{"compound": "HfTi3O8", "space_group": "Immm", "method": "PBE0", "energy of mixing ΔE_mix (reference states: TiO2 and HfO2, both in space group P42/mnm) [meV/atom]": 21.95}